Calculated properties

DFT-HSE06 run on wurtzite GaN (P6_3mc), interstitial rhodium (Rh_i), μ_tot(q = 0) = 1 μB, μ_tot(q = -1) = 0 μB, q = 0 in a metastable atomic configuration finished: acceptor level (0/-) above E_v = 2.53 eV, acceptor level (0/-) below E_c = 0.69 eV
DFT-HSE06 run on tetragonal BaO3Ti, interstitial fluorine (F_i) (remark: the perfect host is probably unstable at 0 K; a lower state may be missing; the host's gap is unsure; the guest may have taken a host atom's site; this method missed its lab check) finished: double donor level (2+/+) above E_v = 0.69 eV, double donor level (2+/+) below E_c = 2.67 eV
dielectric-dependent range-separated hybrid r2SCAN run on sulfur substituting for germanium in a free-standing black-phosphorus-like puckered GeS monolayer (remark: the same atoms are lower as another defect; one charge is never the lowest in HSE06 (negative U); such values missed their lab check) finished: acceptor level (0/-) above E_v = 2.24 eV, acceptor level (0/-) below E_c = 1.22 eV, position of the 0/-1 defect transition level relative to E_vac = -3.91 eV
r2SCAN with HSE06 band edges run on monoclinic HfO2 (P2_1/c), arsenic replacing oxygen (As_O), Wyckoff position 4e, coordinated by 3 Hf and 1 O at an average distance of 2.19 Å (remark: the host's gap may be too narrow; this method missed its lab check) finished: transition level (+/-) above E_v = 3.45 eV, transition level (+/-) below E_c = 2.23 eV
DFT-HSE06 run on Se-site I in free-standing 1T-PtSe2 single layer (remark: such values missed their lab check) finished: donor level (+/0) above E_v = 0.97 eV, donor level (+/0) below E_c = 1.01 eV, position of the +1/0 defect transition level relative to E_vac = -5.17 eV, acceptor level (0/-) above E_v = 1.86 eV, acceptor level (0/-) below E_c = 0.12 eV, position of the 0/-1 defect transition level relative to E_vac = -4.28 eV
dielectric-dependent range-separated hybrid r2SCAN run on Si_Mo in free-standing monolayer 2H-MoS2 (remark: such values missed their lab check) finished: donor level (+/0) above E_v = 0.38 eV, donor level (+/0) below E_c = 2.37 eV, position of the +1/0 defect transition level relative to E_vac = -6.28 eV, acceptor level (0/-) above E_v = 1.57 eV, acceptor level (0/-) below E_c = 1.19 eV, position of the 0/-1 defect transition level relative to E_vac = -5.09 eV
PBEsol on r2SCAN geometries run on an extra Ru atom in amorphous Si2N2O, mean over cells' lowest sites (remark: not checked against measurements; a learned potential made the glass; the guest binds to a flaw of the glass in some cells; this method may prefer other sites) finished: double donor level (2+/+) above E_v = 0.26 eV, donor level (+/0) above E_v = 0.74 eV, acceptor level (0/-) above E_v = 1.48 eV
G0W0@r2SCAN + r2SCAN relaxation energies run on wurtzite BeO (P6_3mc), silicon replacing beryllium (Si_Be) (remark: the host's gap may be too narrow; not converged with the cell's size; not checked against measurements) finished: transition level (0/2-) above E_v = 8.86 eV